Sc8P2As2Bi3Sb (space group C2/m) | DFT-PBEsol | enthalpy of formation -1.08 eV per atom
Y3Pd2Al (space group P4/mmm, tetragonal), (110)-oriented surface, 7.3 Å thick | SevenNet-l3i5 (machine-learned potential) | surface formation energy 0.73 J/m^2
Li2Ag2TiS4 (space group I-42m), Sb substituting for Ti, 1 in 4 | DFT-PBEsol | total spin magnetic moment of the cell 1 Bohr magnetons | largest local magnetic moment (spin contribution) 0.149 Bohr magnetons
Nb5As4 (space group I4/m, tetragonal) | DFT-r2SCAN | lattice parameter a 9.892 Å | lattice constant c 3.468 Å